Simulation summary

| Crystal | Theory | Remark | Result |
|---|---|---|---|
| Ti3C2Cl2 contact to 1L-phosphorene | r2SCAN+rVV10 with HSE06 band edges | this method failed a lab check: a barrier's change between two contacts, against spectra | Schottky barrier height for electrons 0.703 eV; Schottky barrier height for holes 0.814 eV |
| rhombohedral AlF3(11-20) contacted by tetragonal TiAl3(101) | r2SCAN+rVV10 with HSE06 band edges | this method failed a lab check: a barrier's change between two metals on one substrate | Schottky barrier height for electrons 2.97 eV; Schottky barrier height for holes 7.77 eV |
| α-CaF2(111) contacted by cubic LaZn(111), fit 3 | r2SCAN+rVV10 with HSE06 band edges | this method failed a lab check: a barrier's change between two metals on one substrate | Schottky barrier height for electrons 2.24 eV; Schottky barrier height for holes 7.25 eV |
| In(101)–Ta2O5(110) interface | r2SCAN+rVV10 with HSE06 band edges | - | Schottky barrier height for electrons 1.32 eV |